Computed values

Within r²SCAN on r²SCAN+rVV10 geometries, a surface Ru atom (bonded to 2 H and 9 Ru, and to Si of the adsorbate; level with the adsorbate-free surface's top heavy atom) beside intact adsorbed SiH3 on Ru(0001), with a full layer of H in fcc hollows (coverage 0.99 per nm²) (remark: a bond of the surface opens) is found to have a Bader charge of Ru (ground state) of 0.13 e and a Bader charge of Ru (with the core hole, counting its charge) of -0.18 e.